Simulation summary

According to PBEsol, the (100) surface of Fe2Pd3Ni [C2/m] (3.9 Å film) has an E_vac − EF of 4.39 eV.

At the r²SCAN level, a (100) surface slab of SrCuZnGe2 (approximately 9 Å thick, indexed in the ordered unit cell, with Ag on the outermost Zn sites) shows an E_vac − EF of 3.78 eV.

At the PBEsol+D3 level, the (010) facet of BiTeS [C2/m] (film 8.5 angstroms in thickness) (remark: doubtful) shows an E_vac − EF of 4.55 eV.

At the HSE12s level, the (100) facet of Ag7Cu2 [C2/m] (film 8.6 angstroms in thickness) shows an E_vac − EF of 4.02 eV.

According to HSE06, the (10-10) facet of Ti3ZnN [P63/mmc] (film 9.8 angstroms in thickness) has an E_vac − EF of 4.39 eV.

At the HSE06 level, the (010) surface of SrInSn4 [Immm] (7.0 Å film) shows an E_vac − EF of 3.93 eV.

According to HSE06, the (001) facet of PtAu4Ag4 [I4/mmm] (film 8.2 angstroms in thickness) has an E_vac − EF of 4.60 eV.

At the HSE06 level, the (100) facet of MgNb2Ir2 [P4/mbm] (film 7.6 angstroms in thickness) shows an E_vac − EF of 4.17 eV.

According to vdW-DF-cx, the (010) facet of Ti2Ru [Cmcm] (film 6.6 angstroms in thickness) has an E_vac − EF of 4.48 eV.

According to PBEsol, the (110) surface of ScPt5Zn4 [P4/mmm] (8.2 Å film) has an E_vac − EF of 4.52 eV.

According to AM05, the (110) surface of Ti2CoGa [P4/mmm] (7.8 Å film) has an E_vac − EF of 3.75 eV.

According to PBEsol+D3(BJ), the (111) facet of Sr [Im-3m] (film 8.1 angstroms in thickness) has an E_vac − EF of 2.48 eV. When Sr (fcc, Fm-3m) is measured, the work function is 2.6 eV.

According to WC, the (010) surface of MgInBi [Pnma] (10.0 Å film) has an E_vac − EF of 3.88 eV.

According to PBEsol, the (100) facet of Nb2Ti3C5 [C2/m] (film 4.4 angstroms in thickness) has an E_vac − EF of 4.06 eV.

At the LDA level, the (100) surface of Nb2Mo [I4/mmm] (8.0 Å film) shows an E_vac − EF of 4.04 eV.

At the LDA level, a (001) surface slab of Mn4Al3 (approximately 10 Å thick, {100} in cubic notation, with cadmium replacing the outermost aluminum) shows an E_vac − EF of 4.30 eV.

At the optB88-vdW level, the (010) facet of ScHfAu4 [C2/m] (film 7.0 angstroms in thickness) shows an E_vac − EF of 4.36 eV.

At the HISS level, the (10-10) facet of Ta2W [P-3m1] (film 7.9 angstroms in thickness) shows an E_vac − EF of 3.94 eV.

According to PBEsol, the (100) facet of WFePt2 [I4/mmm] (film 5.7 angstroms in thickness) has an E_vac − EF of 5.14 eV.

At the HSE06 level, the (110) facet of Sc3RhCo2 [P4/mmm] (film 8.8 angstroms in thickness) shows an E_vac − EF of 4.14 eV.

At the r²SCAN level, the (110) facet of CaPb [P4/mmm] (film 5.0 angstroms in thickness) shows an E_vac − EF of 2.62 eV.

At the PBEsol level, the (101) facet of BaMn2Bi2 [I4/mmm] (film 12.9 angstroms in thickness) (remark: not the ground state) shows an E_vac − EF of 3.78 eV.

According to BEEF-vdW, the (001) facet of TaMoB [Cmcm] (film 7.9 angstroms in thickness) has an E_vac − EF of 4.08 eV.

At the PBEsol level, the (100) surface of Zr6B2CS3 [C2/m] (22.5 Å film) shows an E_vac − EF of 3.70 eV.